| Crystal | Symmetry | Case | Theory | Remark | Surface energy [J/m²] |
|---|---|---|---|---|---|
| HfFeGe(101̄0) | P6̄2m, hexagonal | 11.2 Å thick film | PBEsol | - | 2.52 |
| HgZnSeTe(112̄0) | P3m1, trigonal | 6.5 Å thick film | r2SCAN | - | 0.22 |
| NiSi₂(110) | Fm3̄m, cubic | 3.8 Å thick film | r2SCAN | doubtful: it includes the strain energy of another functional's geometry | 1.37 |
| In₂GaAlSb₄(112̄0) | P3m1, trigonal | 11.2 Å thick film | r2SCAN | doubtful: it includes the strain energy of another functional's geometry | 0.41 |
| TlGaPAs(112̄0) | P3m1, trigonal | 4.1 Å thick film | PBEsol | - | 0.34 |
| beta-CuCl(101̄0) | - | 9.9 Å thick film | MACE-MPA-0+D3(BJ) (machine-learned potential) | - | 0.09 |
| alpha-PbO2-type SnO2 | Pbcn | (001) surface, 10.5 Å film | rSCAN | doubtful: it includes the strain energy of another functional's geometry | 1.75 |
| rocksalt RbH(110) | - | 6.3 Å thick film | revPBE+D3(BJ) | - | 0.41 |
| Sb₄Se₃Te₃(010) | C2/m, monoclinic | 4.2 Å thick film | PET-OMAD-S+D3(BJ) (machine-learned potential) | - | 0.51 |
| monoclinic InGaO₃(100) | - | 6.3 Å thick film | PBEsol | - | 0.48 |
| In₂AlSbAs₂(112̄0) | P3m1, trigonal | 8.7 Å thick film | PBE | - | 0.37 |
| Ta₂C(112̄0) | R3̄m, rhombohedral | 7.7 Å thick film | PET-OMAD-S (machine-learned potential) | - | 3.57 |